Calculated properties

Mg<sub>6</sub>Si<sub>2</sub>NF (space group No. 225), -1.6% biaxial strain in the (111) plane | TPSS | total energy per atom referenced to zero strain 3.973 meV atom⁻¹ | average of the two in-plane principal stresses (tension taken as positive) -2.500 GPa
Cu2CdGeSe2Te2 (space group C2), -2.4% biaxial strain in the (010) plane | PBEsol | total energy per atom referenced to zero strain 5.976 meV atom⁻¹ | average of the two in-plane principal stresses (tension taken as positive) -1.571 GPa
W<sub>2</sub>Mo<sub>2</sub>CrC<sub>5</sub> (space group No. 38), -4.5% biaxial strain in the (001) plane | PET-OMat-S (machine-learned potential) | total energy per atom referenced to zero strain 115.1 meV atom⁻¹ | average of the two in-plane principal stresses (tension taken as positive) -43.24 GPa
AuSbO<sub>2</sub> (space group No. 166), -3% biaxial strain in the (0001) plane, other dimensions held | r2SCAN | total energy per atom referenced to zero strain 22.84 meV atom⁻¹ | average of the two in-plane principal stresses (tension taken as positive) -7.235 GPa